Simulation summary

## blue gold (AuIn2), Ti substitutional on In, 1 of 16 replaced
PBEsol results
density of states within about 0.4 eV of the Fermi energy: 0.413 states/eV per atom

## cubic Cu1 Pd1 Sc2 (space group #225), neutral Pd-site vacancy, periodic cell with 32 atoms
r²SCAN results
density of states within about 0.4 eV of the Fermi energy: 0.703 states/eV per atom